Relaxed structures from a DFT study of Cl on C's site at the C core of the basal 90° Shockley partial in SiC (P63mc)

They can include metastable forms and reference structures, such as a clean host or a free molecule. Learned potentials proposed many of the starting structures, and made any amorphous part.

The defect in the dipole's cell (C447ClSi448, charge +1), relaxed in r2SCAN:
896
Lattice="19.5527 -20.1928 -1.5565 17.7566 20.1928 1.5522 0 0 12.3107" pbc="T T T"
Si 8.996 -2.377 -0.167
C 8.898 -5.497 -0.054
C 5.462 -2.937 -0.052
C 17.57 -17.965 -0.023
Si 19.355 -17.337 -0.021
C 19.448 -15.448 -0.02
Si 15.933 -14.794 -0.017
Si 21.233 -14.817 -0.021
C 15.969 -12.905 -0.015
C 21.28 -12.918 -0.018
Si 14.205 -12.276 -0.014
Si 19.508 -12.284 -0.017
Si 24.852 -12.306 -0.022
C 14.207 -10.404 -0.012
C 19.521 -10.395 -0.013
C 24.865 -10.398 -0.016
Si 12.433 -9.794 -0.013
Si 17.743 -9.764 -0.011
Si 23.084 -9.753 -0.014
Si 28.432 -9.762 -0.016
C 12.419 -7.923 -0.016
C 17.724 -7.873 -0.008
C 23.077 -7.844 -0.01
C 28.441 -7.834 -0.01
Si 8.891 -7.353 -0.03
Si 14.179 -7.286 -0.009
Si 19.493 -7.239 -0.008
Si 24.859 -7.197 -0.009
Si 30.233 -7.208 -0.019
C 14.142 -5.411 -0.004
C 19.442 -5.351 -0.004
C 24.831 -5.286 -0.003
C 30.259 -5.29 -0.024
Si 10.663 -4.89 -0.009
Si 5.392 -4.844 -0.049
Si 15.886 -4.75 -0.002
Si 21.206 -4.705 -0.007
Si 32.077 -4.691 -0.016
Si 26.619 -4.618 0.03
C 10.666 -3.06 0.011
C 15.791 -2.86 0.005
C 21.093 -2.81 -0.009
C 32.159 -2.785 -0.023
Si 14.01 -2.256 0.01
Si 3.747 -2.245 -0.023
Si 19.274 -2.197 -0.001
Si 24.643 -2.115 0.012
Si 30.37 -2.109 -0.033
C 13.82 -0.369 0.024
C 3.896 -0.337 -0.021
C 19.065 -0.312 0.002
C 35.994 -0.304 -0.017
C 26.564 -2.684 0.09
Si 12.034 0.224 0.068
Si 27.167 0.538 0.369
Si 9.502 0.177 1.332
C 8.118 -2.997 1.411
Si 25.078 0.537 1.404
C 8.955 2.071 1.437
C 20.218 -17.977 1.521
Si 22.018 -17.351 1.525
C 22.112 -15.462 1.52
C 16.801 -15.432 1.52
Si 18.576 -14.804 1.519
Si 23.91 -14.84 1.516
C 13.325 -12.883 1.526
C 18.621 -12.911 1.521
C 23.95 -12.936 1.518
Si 16.854 -12.28 1.523
Si 22.174 -12.289 1.521
C 11.55 -10.411 1.528
C 16.861 -10.398 1.526
C 22.19 -10.392 1.524
C 27.539 -10.411 1.522
Si 9.776 -9.808 1.525
Si 15.086 -9.777 1.528
Si 20.408 -9.759 1.526
Si 25.76 -9.753 1.523
C 9.77 -7.942 1.515
C 15.068 -7.895 1.53
C 20.393 -7.861 1.53
C 25.762 -7.832 1.528
Si 11.541 -7.335 1.528
Si 16.829 -7.257 1.532
Si 22.169 -7.224 1.53
Si 27.549 -7.188 1.533
C 11.527 -5.48 1.532
C 6.268 -5.425 1.511
C 16.78 -5.372 1.537
C 22.122 -5.33 1.533
C 27.557 -5.269 1.545
Si 8.073 -4.879 1.478
Si 13.26 -4.794 1.536
Si 18.533 -4.725 1.535
Si 23.894 -4.675 1.534
Si 29.382 -4.657 1.53
C 2.884 -2.859 1.528
C 13.199 -2.908 1.548
C 18.422 -2.833 1.539
C 23.779 -2.781 1.536
C 29.452 -2.76 1.529
Si 6.367 -2.66 1.49
Si 11.437 -2.324 1.546
Si 16.621 -2.217 1.549
Si 21.943 -2.173 1.535
Si 33.109 -2.175 1.52
Cl 6.648 -0.393 1.461
C 1.321 -0.314 1.539
C 21.697 -0.291 1.533
C 33.351 -0.282 1.493
Si 3.103 0.321 1.541
Si 19.899 0.329 1.545
Si 35.145 0.337 1.514
Si 29.919 0.394 1.52
C 3.329 2.199 1.534
C 19.727 2.222 1.546
Si 10.755 2.745 1.529
Si 5.143 2.816 1.527
Si 21.47 2.867 1.542
Si 31.851 2.894 1.538
C 5.238 4.7 1.529
C 10.684 4.65 1.537
C 16.068 4.711 1.546
C 21.396 4.753 1.546
C 31.917 4.779 1.538
Si 7.055 5.303 1.514
Si 12.47 5.31 1.544
Si 17.838 5.355 1.545
Si 28.423 5.458 1.546
C 7.074 7.224 1.528
C 12.441 7.222 1.543
C 17.798 7.252 1.543
C 23.118 7.287 1.547
C 28.425 7.323 1.542
Si 10.653 7.85 1.54
Si 16.012 7.868 1.544
Si 21.342 7.889 1.544
Si 26.65 7.916 1.548
C 10.656 9.768 1.541
C 16.006 9.764 1.543
C 21.329 9.77 1.542
C 26.644 9.779 1.54
Si 14.228 10.4 1.543
Si 19.556 10.395 1.541
Si 24.87 10.385 1.54
C 14.25 12.307 1.544
C 19.57 12.288 1.54
C 24.869 12.259 1.534
Si 16.037 12.927 1.542
Si 21.342 12.892 1.536
C 16.092 14.824 1.542
C 21.379 14.78 1.533
Si 17.884 15.448 1.54
C 17.997 17.348 1.542
Si 16.243 17.993 1.542
Si 27.659 -2.093 1.605
C 11.265 -0.436 1.579
C 16.403 -0.332 1.565
Si 14.58 0.278 1.594
C 14.384 2.173 1.559
C 30.078 2.288 1.554
C 24.909 2.389 1.551
Si 16.156 2.819 1.552
Si 26.659 2.993 1.6
C 26.663 4.849 1.572
Si 23.146 5.406 1.551
C 28.152 -0.24 1.735
C 8.804 -0.563 2.804
C 8.899 -5.481 3.036
Si 8.922 -2.333 2.987
Si 24.684 -2.118 3.044
C 30.813 -0.25 3.01
C 24.412 -0.236 3.001
Si 32.553 0.361 3.045
Si 7.968 2.713 2.996
C 7.951 4.634 3.034
C 17.564 -17.963 3.056
Si 19.35 -17.335 3.057
C 19.445 -15.445 3.058
Si 15.943 -14.78 3.06
Si 21.23 -14.814 3.057
C 15.975 -12.897 3.063
C 21.278 -12.916 3.059
Si 14.207 -12.278 3.066
Si 19.506 -12.283 3.061
Si 24.854 -12.306 3.055
C 14.209 -10.406 3.068
C 19.52 -10.394 3.065
C 24.866 -10.398 3.062
Si 12.435 -9.799 3.067
Si 17.741 -9.765 3.067
Si 23.084 -9.753 3.064
Si 28.433 -9.761 3.064
C 12.424 -7.932 3.065
C 17.723 -7.874 3.071
C 23.078 -7.844 3.067
C 28.441 -7.832 3.073
Si 8.894 -7.343 3.052
Si 14.18 -7.287 3.069
Si 19.491 -7.24 3.07
Si 24.859 -7.198 3.067
Si 30.233 -7.207 3.073
C 14.143 -5.412 3.074
C 19.44 -5.352 3.074
C 24.833 -5.289 3.069
C 30.261 -5.291 3.081
Si 10.659 -4.855 3.064
Si 5.408 -4.834 3.078
Si 15.884 -4.748 3.078
Si 21.203 -4.707 3.072
Si 32.084 -4.699 3.069
Si 26.622 -4.621 3.074
C 10.645 -2.997 3.077
C 5.503 -2.92 3.07
C 15.784 -2.856 3.087
C 21.086 -2.815 3.073
C 32.178 -2.804 3.072
C 26.572 -2.688 3.077
Si 13.996 -2.251 3.1
Si 3.778 -2.244 3.067
Si 19.27 -2.198 3.079
Si 30.407 -2.113 3.065
C 3.974 -0.336 3.082
C 19.052 -0.314 3.078
C 35.987 -0.302 3.065
Si 0.479 0.326 3.08
Si 17.254 0.31 3.094
Si 22.556 0.362 3.051
C 11.658 2.107 3.102
C 6.055 2.157 3.058
C 17.073 2.204 3.088
C 22.354 2.249 3.083
C 32.703 2.255 3.07
C 27.523 2.378 3.146
Si 13.454 2.772 3.099
Si 18.827 2.844 3.083
Si 24.07 2.932 3.102
Si 34.474 2.873 3.067
Si 29.272 2.999 3.089
C 13.376 4.675 3.086
C 18.741 4.732 3.083
C 24.03 4.804 3.101
C 29.297 4.851 3.08
Si 9.762 5.276 3.072
Si 15.157 5.331 3.086
Si 20.5 5.375 3.083
Si 25.781 5.447 3.106
Si 31.066 5.436 3.077
C 9.756 7.204 3.078
C 15.121 7.237 3.083
C 20.463 7.266 3.083
C 25.769 7.314 3.091
Si 7.978 7.862 3.07
Si 13.332 7.858 3.083
Si 18.682 7.878 3.082
Si 23.994 7.906 3.086
Si 29.309 7.918 3.082
C 13.331 9.765 3.082
C 18.672 9.767 3.081
C 23.985 9.776 3.08
Si 11.552 10.417 3.081
Si 16.897 10.398 3.081
Si 22.213 10.393 3.079
C 11.567 12.341 3.083
C 16.918 12.299 3.08
C 22.222 12.282 3.076
Si 13.364 12.949 3.081
Si 18.697 12.917 3.079
Si 23.998 12.872 3.072
C 13.409 14.85 3.08
C 18.752 14.812 3.079
Si 20.532 15.427 3.076
Si 15.216 15.465 3.08
C 15.322 17.365 3.08
Si 18.893 17.98 3.083
C 13.718 -0.372 3.158
Si 11.823 0.198 3.214
Si 5.671 0.371 3.339
Si 27.87 0.565 3.44
Si 8.47 0.206 4.361
C 8.089 -3.002 4.529
Si 29.962 0.54 4.467
C 8.807 2.089 4.539
C 20.217 -17.975 4.592
Si 22.018 -17.347 4.598
C 22.11 -15.457 4.593
C 16.798 -15.433 4.598
Si 18.574 -14.804 4.597
Si 23.909 -14.834 4.593
C 13.322 -12.89 4.605
C 18.62 -12.911 4.6
C 23.949 -12.931 4.593
Si 16.853 -12.279 4.603
Si 22.173 -12.287 4.597
C 11.552 -10.412 4.606
C 16.86 -10.397 4.606
C 22.19 -10.391 4.602
C 27.538 -10.41 4.599
Si 9.776 -9.811 4.601
Si 15.086 -9.776 4.607
Si 20.408 -9.757 4.604
Si 25.761 -9.751 4.601
C 9.771 -7.947 4.59
C 15.067 -7.893 4.61
C 20.395 -7.858 4.608
C 25.761 -7.829 4.606
Si 11.54 -7.334 4.6
Si 16.828 -7.256 4.61
Si 22.171 -7.22 4.607
Si 27.544 -7.178 4.612
C 6.269 -5.454 4.598
C 11.525 -5.476 4.602
C 16.779 -5.372 4.616
C 22.129 -5.324 4.61
C 27.534 -5.245 4.624
Si 8.043 -4.863 4.572
Si 13.263 -4.803 4.616
Si 18.532 -4.725 4.614
Si 23.906 -4.667 4.607
Si 29.337 -4.606 4.606
C 2.893 -2.858 4.605
C 13.204 -2.923 4.633
C 18.42 -2.834 4.619
C 23.813 -2.765 4.599
C 29.335 -2.632 4.601
Si 6.417 -2.288 4.607
Si 16.622 -2.218 4.626
Si 21.954 -2.171 4.605
Si 33.119 -2.175 4.601
C 1.347 -0.315 4.622
C 16.417 -0.332 4.634
C 21.697 -0.291 4.582
C 33.351 -0.283 4.599
Si 19.897 0.329 4.606
Si 35.143 0.339 4.606
Si 25.118 0.388 4.6
C 3.356 2.195 4.621
C 14.4 2.177 4.634
C 19.722 2.222 4.62
C 24.956 2.287 4.633
C 30.135 2.391 4.617
Si 10.694 2.684 4.618
Si 5.185 2.819 4.642
Si 16.164 2.823 4.627
Si 21.463 2.867 4.619
Si 31.884 2.938 4.611
C 10.658 4.619 4.619
C 5.249 4.702 4.612
C 16.072 4.713 4.623
C 21.393 4.754 4.622
C 26.661 4.835 4.648
C 31.936 4.809 4.614
Si 7.067 5.299 4.594
Si 12.455 5.294 4.622
Si 17.841 5.356 4.622
Si 23.14 5.419 4.627
Si 28.423 5.448 4.629
C 7.078 7.222 4.606
C 12.436 7.214 4.62
C 17.799 7.253 4.621
C 23.115 7.295 4.624
C 28.425 7.316 4.623
Si 10.653 7.853 4.617
Si 16.013 7.869 4.621
Si 21.34 7.893 4.621
Si 26.651 7.915 4.627
C 10.657 9.77 4.618
C 16.006 9.765 4.62
C 21.329 9.773 4.618
C 26.645 9.777 4.618
Si 14.228 10.403 4.62
Si 19.557 10.397 4.619
Si 24.871 10.387 4.617
C 14.25 12.311 4.62
C 19.573 12.291 4.617
C 24.872 12.264 4.611
Si 16.038 12.929 4.619
Si 21.347 12.897 4.617
C 16.093 14.825 4.619
C 21.39 14.788 4.615
Si 17.885 15.45 4.619
C 17.998 17.351 4.621
Si 16.242 17.994 4.62
Si 11.437 -2.38 4.652
Si 27.378 -2.064 4.672
C 6.626 -0.386 4.677
Si 3.149 0.308 4.664
Si 14.607 0.282 4.655
Si 26.666 2.974 4.674
C 26.893 -0.232 4.798
C 11.044 -0.553 4.892
C 9.498 -0.552 5.655
Si 8.996 -2.383 6.018
C 17.566 -17.964 6.128
Si 19.351 -17.334 6.129
C 19.446 -15.445 6.133
Si 15.933 -14.794 6.138
Si 21.23 -14.812 6.132
C 15.969 -12.905 6.14
C 21.279 -12.915 6.135
Si 14.205 -12.276 6.142
Si 19.507 -12.282 6.138
Si 24.851 -12.301 6.132
C 14.207 -10.404 6.144
C 19.52 -10.393 6.142
C 24.865 -10.394 6.139
Si 12.432 -9.795 6.146
Si 17.742 -9.764 6.144
Si 23.083 -9.751 6.141
Si 28.432 -9.761 6.139
C 12.419 -7.924 6.146
C 17.724 -7.873 6.148
C 23.077 -7.843 6.145
C 28.441 -7.833 6.145
Si 8.891 -7.356 6.127
Si 19.492 -7.239 6.148
Si 24.859 -7.196 6.146
Si 30.233 -7.207 6.137
C 8.899 -5.508 6.106
C 30.259 -5.29 6.131
Si 5.414 -4.808 6.132
Si 21.206 -4.705 6.148
Si 32.077 -4.691 6.138
C 5.499 -2.915 6.121
C 21.092 -2.81 6.147
C 32.158 -2.785 6.131
Si 30.369 -2.109 6.121
C 24.235 -0.26 6.104
C 35.999 -0.303 6.135
C 30.633 -0.217 6.073
Si 22.492 0.352 6.131
Si 32.483 0.371 6.115
C 32.69 2.256 6.147
Si 7.963 2.729 6.109
Si 34.468 2.871 6.147
C 7.956 4.648 6.135
Si 7.978 7.865 6.148
Si 14.178 -7.286 6.15
C 14.14 -5.41 6.159
C 19.442 -5.35 6.151
C 24.831 -5.286 6.152
Si 10.659 -4.896 6.151
Si 15.884 -4.749 6.157
Si 26.619 -4.618 6.185
C 10.668 -3.068 6.174
C 15.787 -2.859 6.168
C 26.564 -2.684 6.245
Si 14.005 -2.256 6.175
Si 3.792 -2.235 6.152
Si 19.274 -2.197 6.155
Si 24.643 -2.115 6.167
C 13.801 -0.368 6.202
C 4.05 -0.339 6.204
C 19.064 -0.311 6.158
Si 0.479 0.327 6.15
Si 17.251 0.311 6.174
C 6.093 2.149 6.177
C 11.693 2.116 6.162
C 17.071 2.204 6.169
C 22.346 2.248 6.153
C 27.511 2.355 6.225
Si 13.47 2.791 6.165
Si 18.827 2.842 6.163
Si 24.064 2.936 6.155
Si 29.263 2.947 6.172
C 13.383 4.686 6.162
C 18.742 4.731 6.162
C 24.027 4.806 6.159
C 29.291 4.82 6.166
Si 9.763 5.284 6.152
Si 15.162 5.337 6.161
Si 20.501 5.374 6.161
Si 25.781 5.444 6.18
Si 31.059 5.425 6.156
C 9.758 7.21 6.155
C 15.124 7.24 6.159
C 20.463 7.265 6.16
C 25.769 7.312 6.167
Si 13.334 7.858 6.158
Si 18.683 7.878 6.16
Si 23.994 7.905 6.162
Si 29.31 7.918 6.159
C 13.333 9.764 6.158
C 18.672 9.768 6.158
C 23.985 9.775 6.156
Si 11.554 10.413 6.158
Si 16.897 10.398 6.158
Si 22.213 10.392 6.157
C 11.573 12.33 6.161
C 16.918 12.299 6.158
C 22.221 12.276 6.154
Si 13.367 12.946 6.161
Si 18.698 12.918 6.157
Si 23.997 12.866 6.153
C 13.415 14.846 6.162
C 18.753 14.812 6.156
Si 20.535 15.432 6.158
Si 15.219 15.464 6.159
C 15.329 17.363 6.159
Si 18.905 17.979 6.161
Si 12.007 0.219 6.262
Si 5.937 0.255 6.275
Si 27.167 0.538 6.524
Si 9.436 0.204 7.422
C 8.076 -3.033 7.545
Si 8.038 -4.881 7.624
C 33.346 -0.282 7.644
Si 25.078 0.537 7.559
C 8.969 2.096 7.595
C 20.21 -17.976 7.668
Si 22.011 -17.345 7.662
C 22.107 -15.455 7.669
C 16.801 -15.432 7.675
Si 18.576 -14.804 7.673
Si 23.905 -14.83 7.661
C 13.325 -12.884 7.681
C 18.621 -12.91 7.677
C 23.948 -12.928 7.67
Si 16.854 -12.28 7.679
Si 22.173 -12.286 7.675
C 11.55 -10.413 7.685
C 16.861 -10.398 7.682
C 22.189 -10.39 7.68
C 27.538 -10.409 7.678
Si 9.775 -9.809 7.682
Si 15.086 -9.777 7.684
Si 20.407 -9.758 7.682
Si 25.76 -9.752 7.679
C 9.769 -7.943 7.673
C 15.068 -7.896 7.687
C 20.393 -7.86 7.686
C 25.762 -7.832 7.684
Si 11.537 -7.33 7.689
Si 16.829 -7.256 7.688
Si 22.169 -7.223 7.685
Si 27.549 -7.188 7.689
C 6.26 -5.454 7.667
C 11.518 -5.47 7.699
C 16.78 -5.372 7.694
C 22.122 -5.33 7.688
C 27.557 -5.269 7.701
Si 13.253 -4.79 7.696
Si 18.534 -4.725 7.691
Si 23.895 -4.675 7.689
Si 29.382 -4.657 7.685
C 2.882 -2.869 7.677
C 13.181 -2.899 7.714
C 18.422 -2.833 7.695
C 23.779 -2.781 7.691
C 29.452 -2.76 7.684
Si 6.382 -2.36 7.673
Si 11.413 -2.313 7.707
Si 16.622 -2.216 7.706
Si 21.944 -2.173 7.69
Si 33.107 -2.175 7.673
C 1.326 -0.315 7.684
C 16.405 -0.331 7.723
C 21.698 -0.291 7.688
Si 3.127 0.311 7.692
Si 19.901 0.33 7.699
Si 35.139 0.338 7.662
Si 29.919 0.394 7.675
C 3.338 2.201 7.687
C 14.388 2.178 7.717
C 19.727 2.223 7.7
C 30.078 2.288 7.709
C 24.909 2.389 7.707
Si 5.167 2.812 7.684
Si 10.76 2.758 7.688
Si 16.159 2.822 7.708
Si 21.47 2.867 7.697
Si 31.85 2.894 7.693
C 5.24 4.707 7.683
C 10.689 4.66 7.694
C 16.069 4.713 7.702
C 21.396 4.753 7.701
C 26.663 4.848 7.728
C 31.917 4.779 7.694
Si 7.054 5.315 7.667
Si 12.472 5.315 7.7
Si 17.839 5.356 7.7
Si 23.147 5.406 7.706
Si 28.424 5.458 7.701
C 7.074 7.233 7.684
C 12.443 7.226 7.698
C 17.798 7.253 7.698
C 23.119 7.286 7.702
C 28.425 7.322 7.698
Si 10.655 7.854 7.696
Si 16.013 7.869 7.699
Si 21.342 7.889 7.699
Si 26.651 7.915 7.704
C 10.657 9.771 7.697
C 16.006 9.765 7.698
C 21.33 9.769 7.696
C 26.645 9.778 7.696
Si 14.228 10.4 7.698
Si 19.558 10.396 7.696
Si 24.87 10.383 7.695
C 14.25 12.308 7.699
C 19.573 12.29 7.695
C 24.87 12.254 7.69
Si 16.038 12.928 7.697
Si 21.348 12.9 7.693
C 16.093 14.824 7.697
C 21.393 14.787 7.69
Si 17.886 15.448 7.696
C 17.999 17.347 7.695
Si 16.246 17.994 7.695
Si 27.659 -2.093 7.76
C 11.185 -0.423 7.798
Si 14.585 0.284 7.753
Si 26.659 2.992 7.756
C 6.758 -0.522 7.892
C 28.152 -0.24 7.891
C 8.281 -0.528 8.665
Si 8.816 -2.358 9.083
Si 7.942 2.725 9.133
C 17.564 -17.965 9.21
Si 19.349 -17.336 9.209
C 19.445 -15.446 9.212
Si 15.944 -14.781 9.216
Si 21.23 -14.814 9.21
C 15.976 -12.898 9.219
C 21.279 -12.916 9.214
Si 14.207 -12.278 9.222
Si 19.507 -12.284 9.217
Si 24.852 -12.307 9.21
C 14.208 -10.406 9.223
C 19.52 -10.394 9.22
C 24.866 -10.398 9.217
Si 12.435 -9.798 9.222
Si 17.742 -9.766 9.222
Si 23.084 -9.753 9.219
Si 28.432 -9.761 9.22
C 12.424 -7.93 9.221
C 17.724 -7.875 9.226
C 23.078 -7.844 9.223
C 28.441 -7.833 9.228
Si 8.888 -7.342 9.206
Si 14.18 -7.286 9.224
Si 19.492 -7.24 9.225
Si 24.859 -7.198 9.223
Si 30.233 -7.207 9.229
C 8.883 -5.479 9.188
C 14.142 -5.409 9.229
C 19.441 -5.352 9.229
C 24.834 -5.289 9.224
C 30.261 -5.291 9.236
Si 5.406 -4.821 9.209
Si 10.628 -4.835 9.217
Si 15.884 -4.747 9.233
Si 21.204 -4.707 9.227
Si 32.084 -4.699 9.224
Si 26.622 -4.621 9.23
C 5.486 -2.938 9.214
C 10.579 -2.941 9.233
C 15.782 -2.854 9.242
C 21.087 -2.815 9.228
C 32.178 -2.804 9.226
C 26.572 -2.688 9.232
Si 3.771 -2.248 9.212
Si 19.273 -2.198 9.233
Si 24.684 -2.118 9.2
Si 30.407 -2.113 9.22
C 3.946 -0.345 9.229
C 19.057 -0.314 9.231
C 30.813 -0.25 9.165
C 35.973 -0.302 9.209
C 24.412 -0.236 9.156
Si 0.458 0.327 9.213
Si 5.745 0.253 9.235
Si 17.262 0.312 9.247
Si 22.557 0.362 9.206
Si 32.553 0.36 9.199
C 6.051 2.142 9.203
C 17.076 2.206 9.243
C 22.355 2.249 9.238
C 32.703 2.254 9.225
Si 18.829 2.845 9.238
Si 34.474 2.872 9.221
Si 29.272 2.999 9.245
C 7.948 4.643 9.187
C 13.378 4.681 9.242
C 18.743 4.733 9.238
C 29.297 4.851 9.235
Si 9.759 5.279 9.226
Si 15.159 5.335 9.242
Si 20.501 5.376 9.238
Si 31.066 5.436 9.233
C 9.756 7.206 9.233
C 15.122 7.239 9.238
C 20.464 7.266 9.237
C 25.769 7.313 9.246
Si 7.977 7.865 9.226
Si 13.333 7.859 9.239
Si 18.683 7.879 9.237
Si 23.994 7.905 9.241
Si 29.31 7.917 9.237
C 13.331 9.766 9.238
C 18.672 9.767 9.235
C 23.984 9.773 9.235
Si 11.552 10.417 9.237
Si 16.897 10.398 9.236
Si 22.212 10.391 9.234
C 11.567 12.341 9.239
C 16.918 12.298 9.235
C 22.218 12.274 9.231
Si 13.364 12.949 9.236
Si 18.697 12.916 9.234
Si 23.993 12.867 9.227
C 13.408 14.849 9.235
C 18.751 14.809 9.232
Si 20.534 15.427 9.229
Si 15.215 15.465 9.234
C 15.32 17.364 9.231
Si 18.9 17.98 9.232
Si 13.994 -2.248 9.255
C 13.721 -0.366 9.313
C 11.668 2.12 9.26
C 27.523 2.378 9.302
Si 13.461 2.782 9.256
Si 24.07 2.931 9.257
C 24.03 4.804 9.256
Si 25.781 5.446 9.262
Si 11.845 0.219 9.377
Si 27.871 0.565 9.596
Si 8.336 0.217 10.485
Si 29.963 0.54 10.623
C 20.215 -17.978 10.747
Si 22.011 -17.347 10.744
C 22.109 -15.459 10.748
Si 23.907 -14.836 10.744
C 23.949 -12.934 10.749
C 9.77 -7.943 10.745
C 6.259 -5.463 10.743
C 11.517 -5.462 10.747
Si 8.026 -4.865 10.721
C 8.052 -2.997 10.677
Si 6.367 -2.304 10.737
C 21.698 -0.291 10.737
Si 3.067 0.313 10.737
C 8.783 2.076 10.67
Si 5.16 2.834 10.729
Si 7.06 5.297 10.744
C 16.799 -15.435 10.754
Si 18.576 -14.806 10.754
C 13.321 -12.89 10.76
C 18.621 -12.912 10.756
Si 16.854 -12.28 10.758
Si 22.173 -12.289 10.753
C 11.55 -10.412 10.76
C 16.861 -10.398 10.761
C 22.19 -10.392 10.757
C 27.537 -10.413 10.755
Si 9.776 -9.809 10.756
Si 15.086 -9.776 10.761
Si 20.408 -9.758 10.759
Si 25.76 -9.752 10.757
C 15.068 -7.894 10.763
C 20.395 -7.859 10.763
C 25.761 -7.831 10.762
Si 11.537 -7.326 10.751
Si 16.829 -7.256 10.765
Si 22.172 -7.221 10.763
Si 27.544 -7.179 10.767
C 16.781 -5.373 10.769
C 22.129 -5.325 10.765
C 27.534 -5.245 10.779
Si 13.259 -4.8 10.767
Si 18.534 -4.726 10.769
Si 23.906 -4.668 10.762
Si 29.337 -4.606 10.762
C 2.872 -2.868 10.752
C 13.191 -2.92 10.78
C 18.423 -2.834 10.772
C 23.813 -2.765 10.755
C 29.335 -2.632 10.757
Si 11.426 -2.363 10.799
Si 16.627 -2.217 10.778
Si 21.955 -2.171 10.76
Si 33.119 -2.176 10.757
Si 27.378 -2.064 10.827
C 6.541 -0.399 10.789
C 1.294 -0.317 10.754
C 16.428 -0.331 10.784
C 33.35 -0.283 10.754
Si 14.625 0.287 10.803
Si 19.898 0.329 10.761
Si 35.141 0.338 10.759
Si 25.118 0.388 10.756
C 3.332 2.199 10.757
C 14.406 2.18 10.788
C 19.722 2.222 10.776
C 24.956 2.287 10.788
C 30.136 2.39 10.773
Si 10.691 2.682 10.769
Si 16.168 2.826 10.783
Si 21.463 2.867 10.775
Si 31.885 2.937 10.767
Si 26.666 2.974 10.83
C 10.651 4.615 10.773
C 5.239 4.712 10.754
C 16.074 4.715 10.779
C 21.394 4.754 10.777
C 26.661 4.835 10.803
C 31.937 4.808 10.77
Si 12.453 5.293 10.777
Si 17.842 5.357 10.777
Si 23.14 5.419 10.783
Si 28.423 5.447 10.785
C 7.077 7.221 10.762
C 12.434 7.213 10.776
C 17.8 7.253 10.776
C 23.115 7.294 10.78
C 28.425 7.315 10.778
Si 10.651 7.851 10.773
Si 16.014 7.869 10.776
Si 21.339 7.891 10.777
Si 26.651 7.914 10.782
C 10.656 9.769 10.775
C 16.006 9.765 10.775
C 21.327 9.77 10.774
C 26.645 9.776 10.774
Si 14.228 10.402 10.775
Si 19.556 10.396 10.774
Si 24.871 10.384 10.772
C 14.249 12.31 10.775
C 19.57 12.288 10.773
C 24.87 12.256 10.765
Si 16.036 12.928 10.774
Si 21.345 12.895 10.769
C 16.09 14.824 10.773
C 21.386 14.78 10.767
Si 17.882 15.448 10.769
C 17.991 17.347 10.768
Si 16.237 17.993 10.77
C 11.028 -0.535 11.012
C 26.893 -0.232 10.953
C 9.473 -0.555 11.72
Si 5.582 0.38 12.085
C 30.635 -0.217 12.23
C 24.235 -0.26 12.26
Si 0.469 0.326 12.303
Si 17.253 0.311 12.329
Si 22.492 0.352 12.287
Si 32.486 0.371 12.273
C 11.694 2.116 12.309
C 6.028 2.169 12.293
C 17.072 2.204 12.325
C 22.346 2.248 12.309
C 32.692 2.256 12.304
Si 7.95 2.703 12.253
Si 13.472 2.792 12.318
Si 18.828 2.842 12.318
Si 24.064 2.936 12.31
Si 29.264 2.947 12.328
Si 34.471 2.869 12.304
C 7.944 4.627 12.287
C 13.383 4.686 12.316
C 18.742 4.731 12.317
C 24.027 4.806 12.314
C 29.291 4.82 12.321
Si 9.756 5.274 12.307
Si 15.162 5.337 12.316
Si 20.501 5.374 12.317
Si 25.781 5.444 12.335
Si 31.06 5.425 12.311
C 9.754 7.203 12.31
C 15.123 7.239 12.315
C 20.463 7.265 12.316
C 25.769 7.312 12.323
Si 7.976 7.862 12.304
Si 13.333 7.856 12.313
Si 18.683 7.878 12.315
Si 23.994 7.905 12.318
Si 29.309 7.919 12.314
C 13.333 9.763 12.313
C 18.671 9.767 12.314
C 23.984 9.775 12.313
Si 11.554 10.412 12.314
Si 16.896 10.397 12.314
Si 22.211 10.39 12.312
C 11.573 12.329 12.316
C 16.916 12.297 12.313
C 22.217 12.273 12.309
Si 13.366 12.946 12.316
Si 18.695 12.915 12.311
Si 23.994 12.86 12.302
C 13.415 14.846 12.318
C 18.746 14.809 12.309
Si 20.526 15.424 12.302
Si 15.219 15.464 12.314
C 15.328 17.363 12.314
Si 18.886 17.977 12.306
C 27.512 2.355 12.381
